First-principles data

* Ag$_{2}$HN (R3m): r²SCAN+rVV10 volume per atom 13.0 Å³/atom
* Ge$_{2}$As$_{2}$Te$_{5}$ (P$\bar{3}$m1), -1.2% biaxial strain in the (0001) plane: rev-vdW-DF2 volume per atom 28.1 Å³/atom
* Fe$_{4}$Co (Fmmm), -1% biaxial strain in the (001) plane: EAM (force field) volume per atom 11.4 Å³/atom
* TaMoS$_{3}$Se (P3m1): rev-vdW-DF2 volume per atom 19.3 Å³/atom